Q: What does PBEsol + transition-state theory with r2SCAN vibrations give for a lone iridium atom adsorbed on the (210) plane of its own fcc crystal (Ir) (ideal cut) (remark: the same calculation in r2SCAN missed its lab check; this ideal face wouldn't be stable in equilibrium)?
A: The log10 of the defect diffusion coefficient along [001] in cm²/s at 300 °C is -16.2.

Task: estimate the RPBE + transition-state theory with r2SCAN vibrations result for a Siᵢ center in WSi₂ [I4/mmm] (remark: the same calculation in r2SCAN missed its lab check on diffusion in compounds).
Answer: log10 of the defect diffusion coefficient along the c axis in cm²/s at 300 °C -19.7